{"compound": "Mo", "space_group": "Im-3m", "system": "free-standing 0.46 nm thick (111) film, 5 atomic layers, 300 K, current along [10-1]", "method": "PBEsol on rescaled r2SCAN geometries", "remark": "not checked against measurements; very sensitive to the Fermi level", "(σ/τ)/(σ/τ)_bulk at equal constant τ": 0.0713}